Computed values

Task: estimate the PBEsol result for orthorhombic AuAgCo2Fe4 [Pmmm, orthorhombic] (SL with (m, n) = (1, 1)) (remark: doubtful: it includes the strain energy of another functional's geometry).
Answer: formation energy 0.19 eV per atom

Q: What does r²SCAN give for CdMg3Se2S2 [Cm] (1 + 1 superlattice)?
A: The formation energy is -1.36 eV per atom.

Q: What does PBEsol give for HfVO4 [P-421m] (2 + 2 superlattice)?
A: The formation energy is -2.99 eV per atom.

Q: What does LDA give for trigonal Al2WMoN4 [P3m1, trigonal] (SL with (m, n) = (2, 2))?
A: The formation energy is -0.95 eV per atom.

Q: What does PET-OMAD-S (machine-learned potential) give for hexagonal Zr2TiHfN4 [P-6m2, hexagonal] (SL with (m, n) = (3, 3))?
A: The formation energy is -1.88 eV per atom.

Task: estimate the SevenNet-0 (machine-learned potential) result for tetragonal Sn2GeSi [P-4m2, tetragonal].
Answer: formation energy 0.09 eV per atom

Task: estimate the LAK result for BaCaZr2O6 [Amm2] (remark: doubtful: it includes the strain energy of another functional's geometry).
Answer: formation energy -3.58 eV per atom

Q: What does MACE-MPA-0 (machine-learned potential) give for orthorhombic Ni2Pd2CoMnFe2 [Pmmm, orthorhombic] (SL with (m, n) = (1, 1))?
A: The formation energy is -0.02 eV per atom.

Task: estimate the PET-OMat-S (machine-learned potential) result for cubic In2Ca [Fd-3m, cubic].
Answer: formation energy -0.38 eV per atom

Q: What does SevenNet-0 (machine-learned potential) give for In2Al2SbAs2P [Pmm2] (1 + 1 superlattice)?
A: The formation energy is -0.30 eV per atom.

Task: estimate the LDA result for orthorhombic TiZrGe2 [Amm2, orthorhombic].
Answer: formation energy -0.61 eV per atom

Q: What does PBEsol give for monoclinic NbTaScLaO8 [Cm, monoclinic] (SL with (m, n) = (2, 2))?
A: The formation energy is -3.15 eV per atom.

Task: estimate the LDA result for monoclinic NbTaSc2O8 [P2, monoclinic] (SL with (m, n) = (1, 1)).
Answer: formation energy -3.54 eV per atom

Task: estimate the r²SCAN result for Li2Cu2TiS4 [I-42m] (1 + 1 superlattice) (remark: doubtful: it includes the strain energy of another functional's geometry).
Answer: formation energy -1.07 eV per atom

Q: What does MACE-MPA-0 (machine-learned potential) give for tetragonal ZnPdTiHf [P4/mmm, tetragonal] (SL with (m, n) = (4, 4))?
A: The formation energy is -0.37 eV per atom.

Q: What does PBEsol give for GaBP2O8 [P-4] (2 + 2 superlattice)?
A: The formation energy is -2.29 eV per atom.

Q: What does PBEsol give for hexagonal Zr3O [P6322, hexagonal]?
A: The formation energy is -1.49 eV per atom.

Task: estimate the LDA result for monoclinic AlGa3N2SbP [Pm, monoclinic] (SL with (m, n) = (2, 2)).
Answer: formation energy -0.36 eV per atom

Q: What does PET-OMat-S (machine-learned potential) give for tetragonal Pt6SbAs [I4mm, tetragonal] (SL with (m, n) = (1, 1))?
A: The formation energy is -0.11 eV per atom.

Q: What does LAK give for Ag2TaNbO6 [R32] (2 + 2 superlattice) (remark: doubtful: it includes the strain energy of another functional's geometry)?
A: The formation energy is -2.24 eV per atom.

Q: What does RPBE give for monoclinic NbTaY2O8 [P2, monoclinic] (SL with (m, n) = (1, 1)) (remark: doubtful: it includes the strain energy of another functional's geometry)?
A: The formation energy is -3.11 eV per atom.

Task: estimate the PET-OMAD-S+D3(BJ) (machine-learned potential) result for monoclinic ZnCd3TeSSe2 [Pm, monoclinic] (SL with (m, n) = (1, 1)) (remark: doubtful: the cells may differ in a second way, such as a distortion that only some of them made, so their differences needn't come from the stated change).
Answer: formation energy -0.49 eV per atom

Task: estimate the r²SCAN result for trigonal Pt4S3Se4Te [P3m1, trigonal] (remark: doubtful: it includes the strain energy of another functional's geometry).
Answer: formation energy 0.06 eV per atom

Q: What does PBEsol give for TaNbCN [P3m1]?
A: The formation energy is -0.84 eV per atom.

Q: What does r²SCAN give for tetragonal Hf2BaSrO6 [P4/mmm, tetragonal]?
A: The formation energy is -3.74 eV per atom.

Task: estimate the LDA result for trigonal HgCdSTe [P3m1, trigonal].
Answer: formation energy -0.27 eV per atom

Task: estimate the MACE-MPA-0 (machine-learned potential) result for tetragonal InAlB2Sb4 [P-4m2, tetragonal] (SL with (m, n) = (2, 2)) (remark: doubtful: it relaxed to a cell whose proportions differ from the given one's by over 8%).
Answer: formation energy 0.26 eV per atom

Task: estimate the PBEsol result for orthorhombic W2NbTaC2N2 [Pmm2, orthorhombic] (SL with (m, n) = (1, 1)).
Answer: formation energy -0.77 eV per atom

Q: What does PBE give for orthorhombic NbTaAsP [Imm2, orthorhombic]?
A: The formation energy is -0.77 eV per atom.

Q: What does LDA give for a two-dimensional crystal of BiSbTe3 (remark: doubtful: it includes the strain energy of another functional's geometry)?
A: The formation energy is -0.09 eV per atom.

Task: estimate the LDA result for trigonal CrHfN2 [P-3m1, trigonal] (remark: doubtful: it includes the strain energy of another functional's geometry).
Answer: formation energy -1.10 eV per atom

Task: estimate the PBEsol result for hexagonal yttrium orthoscandate [P63/mmc, hexagonal] (remark: doubtful: it includes the strain energy of another functional's geometry).
Answer: formation energy -3.71 eV per atom